formula, symmetry, case, theory, formation enthalpy [eV per atom]
rhombohedral TiVO2, R-3m, spin-paired calculation, r2SCAN, -2.08